First-principles data

r2SCAN+SOC predicts that Pd$_{5}$PtGe$_{3}$ (Amm2) has a cell volume per atom of 15 Å³ per atom. PBEsol gives FeNiZn$_{2}$ (P4/mmm) a net magnetic moment μ of 0.5 Bohr magnetons per atom. AM05 gives In at the Mg position in MgZr$_{6}$Al (P4/mmm) (1 out of 4) a mean density of states in a window of roughly ±0.4 eV centred on E$_{F}$ of 0.935 states/eV per atom. PBEsol gives neutral Pd on the Ga site in RhPdGa (I4mm) (27-atom supercell, referenced to the pure elements) an energy of formation of 1.8 eV. r2SCAN+rVV10 predicts that Au substituting for Cu (site 1 of 2) in Cu3Nb2O8 (P-1) (1 in 6) (remark: not the ground state) has a total spin moment per cell of 4 μ_B and a maximum site-projected spin moment of 0.665 μ_B. PBEsol predicts that a neutral Ni monovacancy in Zr$_{4}$CoNi (I422) (24-atom supercell, referenced to the pure elements) has an energy of formation of 2.2 eV. r²SCAN gives Ca$_{2}$Hf$_{3}$O$_{8}$(110) (C2/m) (film thickness 10.9 Å) a calculated lowest direct bandgap of 4.389 eV. PET-OMAD-S (machine-learned potential) gives Cu$_{2}$Si (P4/nmm) a cell volume per atom of 13 Å³ per atom. AM05 gives MgHf$_{2}$Zr$_{2}$N$_{5}$ (Cm) a mean density of states in a window of roughly ±0.4 eV centred on E$_{F}$ of 0.211 states/eV per atom. r²SCAN gives neutral Te on the Y site in La$_{3}$Y$_{2}$ScTe$_{6}$ (C2/m) (calculated in a cell of 36 atoms) a mean density of states in a window of roughly ±0.4 eV centred on E$_{F}$ of 0.580 states/eV per atom. r2SCAN+rVV10 gives the (100) surface of silver(II) fluoride (AgF$_{2}$) (I4/mcm) (film thickness 8.3 Å) an EA of 7.2 eV. r2SCAN+SOC predicts that YCu$_{4}$Zn$_{2}$(101) (I4/mmm) (film thickness 3.9 Å) has a mean density of states in a window of roughly ±0.2 eV centred on E$_{F}$ of 0.550 states/eV per atom. PBEsol predicts that ScAlN$_{2}$(101) (P4/nmm) (film thickness 11.5 Å) has an EA of 2.9 eV. LDA predicts that an ultrathin sheet of Hf$_{2}$SnS$_{4}$Se$_{2}$ (Cm) (layer count 1) has a CBM effective mass of 0.48 mₑ. OFR2 predicts that Li$_{2}$CdLa$_{3}$Pd$_{3}$ (Amm2) (remark: doubtful: it includes the strain energy of another functional's geometry) has a mixing enthalpy with respect to P$\bar{6}$2m LiLaPd and P$\bar{6}$2m CdLaPd of 3.123 meV/atom. PBEsol gives Mg$_{5}$Pt$_{3}$(100) (I4/mcm) (film thickness 10.2 Å) a work function Φ of 3.8 eV.